At the PBEsol on HSE06 geometries level, Ga on Zr's site next to Hf on Zr's site in monoclinic ZrO2 (P21/c) (charge 0, spin 1/2, about C1 symmetry, nucleus: Zr with 7 O at 2.03 to 2.28 Å, 2.28 Å from the atom with the most spin) (remark: a lower, rearranged state exists; the sign means little, as η is near 1) shows a quadrupolar coupling constant of ⁹¹Zr of -21.1 MHz. According to HSE06 hybrid DFT, interstitial N in zinc-blende InP (F-43m) (neutral, 1 unpaired electron) (remark: from a small supercell, whose images affect the defect strongly; rough, as an atom is too loosely held to be harmonic) has a bond-stretching force constant k between N and its nearest P neighbor of 31.9 eV/Å² and a N–In stretching force constant for the 2 nearest In neighbors of 7.8 eV/Å². According to optB88-vdW//rev-vdW-DF2, the reaction Ru(tmm)(CO)3* + O* → Ru(CO)3* + CH2C(CH2)CH2O* on Ru(10-11) (tmm: trimethylenemethane) (remark: this method puts whole depositions too far uphill; a ligand is bound by another atom than usual) has a reaction energy E_rxn, non-interacting separate adsorbates of 0.49 eV. According to ωB97M-V/SMD//B3LYP-D4 with no outer waters, aqueous [Ce(C3H2O4)2(H2O)4] (square antiprismatic, singlet, ligand bound by 4 carboxyl O; ligand, in any protonation state: malonate) has an E(HOMO) of -10.102 eV, an energy of the lowest unoccupied molecular orbital (which may be diffuse) of -1.999 eV, a ΔE_solv (continuum model) of -387.6 kJ/mol and a total dipole μ_tot of 26.88 D. According to r2SCAN meta-GGA, the F-43m InSb host with nitrogen incorporated at 1.56% of the antimony lattice positions (2.3×10²⁰ cm⁻³) (periodic array of neutral dopants, at the undoped r2SCAN+rVV10 lattice, no spin-orbit coupling) (remark: not checked against measurements; the doped cell is a semimetal) has a doped-to-undoped conduction band velocity ratio at the filling level for one electron per dopant, corrected for supercell band folding of 0.95, a conduction-band unfolding weight at the nominal Fermi energy for one electron per impurity of 87 %, a N character of the CB (at EF for 1 e⁻ per dopant) of 0.6 % and a CB weight on replaced host atom (undoped, at EF for n = N_dopant) of 0.7 %. At the ωB97M-V/SMD//B3LYP-D4 level, the aqueous cleavage of the Si-H bond of Si-H at a corner of a ten-atom cage cut from silicon and capped with H, as on a (111) face (a cluster model of silicon) by OH⁻ with N(CH3)4⁺ (3 further explicit waters, etchant at 1 mol/L, its parts already together, associative path) (remark: this method missed its lab check; the change with temperature is unreliable) shows a Gibbs energy of activation at 80 °C taken as the largest increase from the reactants or any preceding minimum of 81.2 kJ/mol and a log10 of the pseudo-first-order Eyring rate constant per bond in s⁻¹ at 80 °C and 1 mol/L preassociated etchant of 0.9. At the binary-encounter-Bethe (BEB) theory on Hartree-Fock orbitals with an ωB97M-V threshold level, gaseous MgH(OMe) (name: hydrido(methoxo)magnesium) (remark: not checked against measurements) shows an electron-impact total ionization cross section (TICS) at 70 eV of 8.13 Å², an electron-impact total ionization cross section (TICS) at 100 eV of 7.79 Å², an electron-impact total ionization cross section (TICS) at 200 eV of 6.08 Å², an electron-impact total ionization cross section (TICS) at 500 eV of 3.54 Å² and an electron-impact total ionization cross section (TICS) at 1000 eV of 2.14 Å². At the HSE06 (partly with r2SCAN force constants) + T-matrix and Boltzmann transport level, Mg_C in diamond (C) (neutral, 2 unpaired electrons, 1e20 defects/cm³) (remark: the same calculation in r2SCAN missed its lab check; leaves out scattering by the defect's spin or reorientation; rough, as its spin state depends on the k-points; rough, as a distortion around the defect is nearly unstable) shows a mean defect-induced phonon scattering rate at 4 THz of 1300 ns⁻¹, a mean defect-induced phonon scattering rate at 6 THz of 31 ns⁻¹, a mean defect-induced phonon scattering rate at 8 THz of 190 ns⁻¹, a mean defect-induced phonon scattering rate at 12 THz of 290 ns⁻¹, a mean defect-induced phonon scattering rate at 16 THz of 240 ns⁻¹ and a mean defect-induced phonon scattering rate at 24 THz of 170 ns⁻¹. According to DD-r2SCAN, Y_Al–Sc_Al in wurtzite AlN (P6₃mc, No. 186) (in its lowest form at each charge) (remark: its two charges lie on unlike sites or axes; not checked against measurements) has an acceptor level (-1/0) above Ev of 5.89 eV, a pressure coefficient of ε(0/-1) − EV of 18 meV/GPa and a pressure derivative of the (0/-1) level depth below the conduction-band minimum of 26 meV/GPa. According to ωB97M-V/SMD//B3LYP-D4 with no outer waters, the aqueous complexation reaction [TiO(OH)₄]²⁻ + C₂H₆O₂ = [TiO(C₂H₄O₂)(OH)₂]²⁻ + 2 H₂O (ligand, in any protonation state: ethylene glycol) (remark: not checked against measurements, and ωB97M-V/SMD's mean absolute error on binding constants is 9.3 log units) has a log10(Keq) at T = 25 °C of 2.1 and a standard Gibbs free energy of reaction at 25 °C of -12.3 kJ/mol. According to r2SCAN+rVV10 with PBEsol's Born charges and ε∞, a perovskite superlattice with CaTiO₃ and CaHfO₃ layered parallel to the (110) plane (1 and 1 cation planes in turn, stress-free, space group P21/c, pseudocubic axes a ≤ b, single domain at 0 K and fixed strain) (remark: this method missed its lab check; r2SCAN+rVV10 overestimates undoped CaTiO3's permittivity) has a Tr(ε_static)/3 of 31.4, a static εr normal to the layers of 33.3, a static k-value in the a direction of 33.6, a static permittivity in the b direction of 34.9 and a static permittivity parallel to the c axis of 25.7. According to HSE06 hybrid DFT, Sc_Ga–Li_Ga in wurtzite GaN (P6₃mc, No. 186) (net spin 2 μB at charge 0 and 1 μB at charge -1) (remark: the spin is unsure; the carrier changes its orbital on the way; from an extrapolated curve; such barriers missed their lab check, and real ones can be far lower) has a Marcus electron-capture barrier, q = 0 of 1.74 eV, a classical hole-capture energy barrier from the crossing of the configuration-coordinate curves, initial charge -1 of 0.01 eV and a Marcus barrier for valence-band hole capture by the -1 charge state of 0.00 eV.